Computed values

Ti<sub>4</sub>PtZn (P4/mmm, tetragonal); rMS-RPBEl; computed E<sub>g</sub> 0.0 eV
Cu<sub>2</sub>HgSiS<sub>2</sub>Se<sub>2</sub>(1 1 0) slab (Fmm2, orthorhombic), slab thickness = 13.9 Å; DFT-PBEsol; conduction band minimum below the vacuum level 5.4 eV
SrHfP2O8 (C2/m); PBEsol0; computed maximum bandgap in the neighbourhood of the Fermi energy 7.287 eV; computed HOMO-LUMO gap 7.287 eV
GaAlSe<sub>3</sub>, neutral aluminum-on-gallium antisite in a sheet, 60-atom cell, μ<sub>i</sub> = μ<sub>i</sub>(pure element); DFT (LDA) (remark: doubtful: it includes the strain energy of another functional's geometry); E<sub>f</sub> -0.7 eV
BaCa<sub>3</sub>Pd (P6<sub>3</sub>/mmc, hexagonal); DFT-PBEsol; B<sub>0</sub> 17 GPa
Ni<sub>2</sub>PtF<sub>8</sub>(0 0 1) slab (C2/m, monoclinic), slab thickness = 4.2 Å; r2SCAN+rVV10 (remark: not the ground state); surface formation energy 0.4 J m-2
strontium orthostannate (Sr<sub>2</sub>SnO<sub>4</sub>) (Cmce, orthorhombic), zirconium on the strontium site, 1 out of 8; rev-vdW-DF2 (remark: doubtful: it includes the strain energy of another functional's geometry); energy of substitution -0.3 eV
La<sub>2</sub>Sb(0 0 1) slab (Pnma, orthorhombic), slab thickness = 10.5 Å; hybrid DFT (HSE06); work function 2.6 eV
MnCoFe<sub>2</sub>Pd<sub>6</sub>Ni<sub>6</sub> (I4mm, tetragonal); DFT (LDA) (remark: doubtful: it includes the strain energy of another functional's geometry); ΔH<sub>f</sub> 0.0 eV atom⁻¹
Y3In3TiS8 (R-3m), Se substituting for S (5-fold site), 1 in 16; r2SCAN+D3(BJ) (remark: doubtful: the k-points may have missed a band edge, or a crossing of bands); computed HOMO-LUMO gap 0.143 eV
ZrNi<sub>2</sub>Si<sub>2</sub> (I4/mmm, tetragonal), lithium on the silicon site, 1 out of 10; hybrid DFT (HSE06); energy of substitution 2.7 eV
cobalt monoboride (CoB) (Cmcm, orthorhombic); DFT (LDA); N(E) within ~0.4 eV of E<sub>F</sub> 0.457 states/eV per atom
TiRh<sub>2</sub>Sn (Immm, orthorhombic); DFT-PBEsol; N(E) within ~0.4 eV of E<sub>F</sub> 0.606 states/eV per atom; Hill shear modulus 78.88 GPa; VRH Young's modulus 209.9 GPa; polycrystalline Poisson's ratio ν (Hill average) 0.331; aggregate compressional wave velocity V<sub>P</sub> 5.550 km s⁻¹; polycrystalline transverse sound velocity 2.790 km s⁻¹
Sn2PtS2Se4 (P3m1); DFT (LDA); computed HOMO-LUMO gap 0.064 eV
Sc<sub>2</sub>SbTe(11-20) slab (R3m, rhombohedral), slab thickness = 6.0 Å; MS0 (remark: doubtful: it includes the strain energy of another functional's geometry); surface formation energy 0.8 J m-2
ordered Mg<sub>0.5</sub>Hg<sub>0.5</sub>S (R-3m, rhombohedral); DFT (r2SCAN); ΔH<sub>f</sub> -0.9 eV atom⁻¹
chalcopyrite zinc germanium nitride(1 1 0) slab, slab thickness = 8.0 Å; DFT (r2SCAN); conduction band minimum below the vacuum level 4.4 eV
CsKAgSb(1 1 0) slab (Ama2, orthorhombic), slab thickness = 12.8 Å; DFT (r2SCAN); mean nearest-neighbour (NN) spacing 3.142 Å; separation of the film's two opposite outermost atomic planes 12.23 Å; minimum nearest-neighbour distance 2.653 Å
Si2CGe (Pmm2), neutral Ge vacancy (site 3 of 3), 48-atom cell, from the pure elements; r2SCAN+SOC (remark: doubtful: it includes the strain energy of another functional's geometry); E<sub>f</sub> 0.3 eV
Y<sub>3</sub>GaN (Cmcm, orthorhombic), neutral yttrium vacancy defect (14-fold site), 30-atom cell, μ<sub>i</sub> = μ<sub>i</sub>(pure element); DFT-PBEsol; E<sub>f</sub> 3.0 eV
WNiAl (Cmmm, orthorhombic); DFT-PBEsol; N(E) within ~0.2 eV of E<sub>F</sub> 0.630 states/eV per atom; Hill shear modulus 72.62 GPa; VRH Young's modulus 196.0 GPa; polycrystalline Poisson's ratio ν (Hill average) 0.350; aggregate compressional wave velocity V<sub>P</sub> 5.311 km s⁻¹; polycrystalline transverse sound velocity 2.553 km s⁻¹
In3GaSe4Te4 (P1); PET-MAD-S 1.6+D3(BJ) (machine-learned potential); Debye temperature from elastic constants 166.9 K
Mn2As2O7 (C2/m), (110) surface, 15.7 Å film; hybrid DFT (HSE06) (remark: not the ground state; doubtful: the result may have an error that comes from the set-up or the analysis); largest single-site spin moment (m<sub>max</sub>) 4.467 Bohr magnetons
MgAu<sub>2</sub>F<sub>8</sub> (P2<sub>1</sub>/c, monoclinic), gallium on the magnesium site, 1 out of 4; r2SCAN+D4; total magnetic moment per cell 1 Bohr magnetons; largest single-site spin moment (m<sub>max</sub>) 0.112 Bohr magnetons